PBE predicts that Mg3SSeTe (Imm2) has a formation energy from the elements of -1.15 eV atom⁻¹.
PBE predicts that Tl3AsSe3 (R3m) (+2% biaxial strain in the (10-10) plane, other dimensions held) (remark: doubtful) has an orientationally averaged electronic relative permittivity εr,∞ of 9.523 and a directionally averaged long-wavelength refractive index of 3.086. As measured, unstrained Tl3AsSe3 (R3m) has a refractive index of 3.15 (single crystal, at 3390 nm, light polarised perpendicular to [100]).
PBEsol gives cubic Er-Ni-Ag compound ErNi4Ag (F-43m) ((001) biaxial strain, ε∥ = -1.5%, ε⊥ = 0) (remark: doubtful) a total magnetic moment per atom of 0.58 μB per atom.
PBEsol predicts that trigonal ordered ZnSe0.75Te0.25 (P3m1) has an electron band mass of 0.09 m0.
MACE-MPA-0 (machine-learned potential) gives InCrF4 (P-43m) (remark: without LO-TO splitting) a highest optical phonon frequency at Γ of 510 cm⁻¹.
PBE+D3(BJ) gives ReSSe (R3m) (remark: without LO-TO splitting) a highest optical phonon frequency at Γ of 365 cm⁻¹.
PBEsol gives rhombohedral Hf2CN (R-3m) (remark: doubtful) a c-axis length of 15.79 angstrom.
PBEsol predicts that monoclinic ScCu2InO4 (scandium copper indium oxide) (C2/m) has a lowest ω_opt(Γ) (< 0 if imaginary) of 65.21 cm⁻¹.
SevenNet-l3i5 (machine-learned potential) predicts that trigonal HfSiC2 (P3m1) has a single-crystal elastic constant C44 of 25.81 GPa, a Poisson's ratio (Voigt–Reuss–Hill average) of 0.358, a longitudinal sound velocity vl (polycrystalline) of 5.725 km/s, an aggregate shear-wave velocity VS of 2.693 km/s and a Debye temperature from elastic constants of 381.0 K.
HSE06@PBE gives cubic LaAlO3 ((001) biaxial strain, ε∥ = +2%, ε⊥ = 0) a calculated electronic band gap of 4.84 eV. Experiment gives unstrained LaAlO3 (phase not stated) a band gap of 5.8 eV.
PBEsol gives ZnSe (zinc selenide) (biaxially strained by -1% in the (001) plane) a strain energy of 1.297 meV/atom and a direction-averaged in-plane stress σip (positive for tension) of -0.812 GPa.
PBE+D3(BJ) predicts that hexagonal TaMoS2Te2 (P-6m2) has a formation energy from the elements of -0.73 eV atom⁻¹.